First-principles data

r2SCAN run on Ga8PAs6Sb (Pm), neutral As vacancy (site 1 of 6), calculated in a cell of 32 atoms finished: average displacement of first-nearest-neighbor atoms away from the defect site = -0.209 Å, maximum displacement of a host atom from its unrelaxed position = 0.870 Å
HSE12 run on ZrTiSe4 (P2/m), As substituting for Se (next to 1 Ti and 2 Zr), 1 in 16 finished: density of states N(E) averaged over approximately E_F ± 0.4 eV = 0.172 states/eV per atom
PBEsol run on α-AgAlO2, substitutional Mo impurity at the Al site, 1/7 substitution (remark: doubtful: two programs disagree under PBEsol) finished: largest atomic spin magnetic moment = 1.444 Bohr magnetons
PBEsol run on LaZr4Se8 (R-3m), Ti substituting for Zr (site 2 of 2), 1 in 16 finished: density of states N(E) averaged over approximately E_F ± 0.4 eV = 0.424 states/eV per atom